Task: estimate the PET-OMat-S (machine-learned potential) result for In2Ga3As3P2 (R3m).
Answer: bulk modulus 58 GPa

Q: What does HSE06+D3(BJ) give for In4TeSeS2 (Cm)?
A: The formation energy is -0.57 eV per atom.

Task: estimate the r2SCAN meta-GGA result for ordered Ga0.25Al0.75N (P-43m) (-0.75% biaxial strain parallel to (001)) (remark: without LO-TO splitting).
Answer: highest zone-center phonon 734 cm⁻¹

Q: What does HSE06 hybrid DFT give for DyCoSi3 (I4mm) (on the lattice of DyIrSi3)?
A: The density of states within about 0.2 eV of the Fermi level is 0.246 states/eV per atom, the spin polarisation near the Fermi level is -1.89 % and the largest spin moment on one atom is 5.034 μB.

Task: estimate the DFT-LDA result for MgRuIrSn (F-43m).
Answer: volume 15.0 Å³ per atom

Task: estimate the r2SCAN meta-GGA result for LaBiO4 (C2/c) (remark: doubtful).
Answer: hole mass (harmonic mean over directions) 2.342 m_e

Q: What does DFT (PBEsol) give for GePbS4 (I-4)?
A: The lowest optical phonon at the zone centre (negative if imaginary) is 60.77 cm⁻¹.

Task: estimate the r2SCAN meta-GGA result for Nb3Ge5As (C2).
Answer: formation energy -0.33 eV per atom